| Compound | Space group | Case | Method | Remark | Result |
|---|---|---|---|---|---|
| Rb2Bi2O5 | P4/mmm | - | r2SCAN meta-GGA | - | ωp,mid/ωp,max (principal values) 1; avg. imaginary dielectric constant from band-to-band transitions (800–2500 nm) 0.2; volume-normalized absorption cross-section of a small spherical particle in water, averaged over λ = 700–1350 nm 20.4 μm² per μm³; volume-normalized absorption cross-section of a small spherical particle in water, averaged over λ = 400–700 nm 22.3 μm² per μm³ |
| SrCaNb2O6 | Pmn21 | - | r2SCAN meta-GGA | - | ωp,mid/ωp,max (principal values) 0.96; avg. imaginary dielectric constant from band-to-band transitions (800–2500 nm) 1.5; volume-normalized absorption cross-section of a small spherical particle in water, averaged over λ = 700–1350 nm 46.4 μm² per μm³; volume-normalized absorption cross-section of a small spherical particle in water, averaged over λ = 400–700 nm 9.5 μm² per μm³ |
| KIn2S3 | P-3m1 | - | r²SCAN+rVV10 | - | ωp,mid/ωp,max (principal values) 1 |
| Cu3MgS8 | R-3 | - | r2SCAN meta-GGA | - | ωp,mid/ωp,max (principal values) 1; avg. imaginary dielectric constant from band-to-band transitions (800–2500 nm) 11.6; volume-normalized absorption cross-section of a small spherical particle in water, averaged over λ = 700–1350 nm 25.0 μm² per μm³; volume-normalized absorption cross-section of a small spherical particle in water, averaged over λ = 400–700 nm 7.7 μm² per μm³ |
| CaPdP | P-6m2 | - | r2SCAN meta-GGA | - | ωp,mid/ωp,max (principal values) 1 |
| Hg4O | Pmma | - | r²SCAN+rVV10 | - | ωp,mid/ωp,max (principal values) 0.69 |
| Ba3MoN3 | P63/m | wavelength: 633, thickness: 10 | r²SCAN+rVV10 | only rough, in a semimetal | ωp,mid/ωp,max (principal values) 0.13 |
| Ca3InS4 | I4/mmm | - | r²SCAN+rVV10 | - | ωp,mid/ωp,max (principal values) 1 |
| K9Ca3Rh4Si4 | P4/nmm | - | r2SCAN meta-GGA | - | ωp,mid/ωp,max (principal values) 1; avg. imaginary dielectric constant from band-to-band transitions (800–2500 nm) 9.1; volume-normalized absorption cross-section of a small spherical particle in water, averaged over λ = 700–1350 nm 21.1 μm² per μm³; volume-normalized absorption cross-section of a small spherical particle in water, averaged over λ = 400–700 nm 57.7 μm² per μm³ |
| Ca2TaON2 | P-3m1 | - | r²SCAN+rVV10 | - | ωp,mid/ωp,max (principal values) 1 |
| ThCBr | C2/m | - | r²SCAN+rVV10 | - | ωp,mid/ωp,max (principal values) 0.86 |
| KCu2S2 | I4/mmm | - | r²SCAN+rVV10 | - | ωp,mid/ωp,max (principal values) 1 |
| KCu8Se8 | P-3m1 | - | r²SCAN+rVV10 | - | ωp,mid/ωp,max (principal values) 1 |
| LiBi | P4/mmm | - | r²SCAN+rVV10 | - | ωp,mid/ωp,max (principal values) 1 |
| NaW2O6 | P4/mmm | - | r2SCAN meta-GGA | - | ωp,mid/ωp,max (principal values) 0.98; avg. imaginary dielectric constant from band-to-band transitions (800–2500 nm) 0.5; volume-normalized absorption cross-section of a small spherical particle in water, averaged over λ = 700–1350 nm 49.0 μm² per μm³; volume-normalized absorption cross-section of a small spherical particle in water, averaged over λ = 400–700 nm 3.4 μm² per μm³ |
| half-Heusler MgPtSb | - | - | r2SCAN meta-GGA | - | ωp,mid/ωp,max (principal values) 1 |